First-principles data

r²SCAN+rVV10 predicts that a free-standing (10-11) film of 6 cation layers cut from hexagonal (P-3m1) La2O3 (5 H2O adsorbed per side per 55 Å², (2×1) surface unit cell, indices of the 3.9 × 3.9 × 6.1 Å bulk cell) (remark: not checked against measurements) has a mean cation–anion bond length in cation layer 1 (numbered from the surface, average of the two faces) of 2.503 Å, a mean cation–anion bond length in cation layer 2 (numbered from the surface, average of the two faces) of 2.446 Å and a mean cation–anion bond length in cation layer 3 (numbered from the surface, average of the two faces) of 2.442 Å.

r²SCAN+rVV10 gives an isolated slab with 6 metal-atom layers built from bulk non-polar Pbcn HfO2 in the (010) orientation (Miller indices referred to a 4.9 × 5.7 × 5.2 Å cell, 1 H2O adsorbed per 25 Å² surface cell on each side) (remark: not checked against measurements; it may have no barrier to the lower form; only metastable) a mean cation–anion bond length in cation layer 1 (numbered from the surface, average of the two faces) of 2.058 Å, a mean cation–anion bond length in cation layer 2 (numbered from the surface, average of the two faces) of 2.081 Å and a mean cation–anion bond length in cation layer 3 (numbered from the surface, average of the two faces) of 2.081 Å.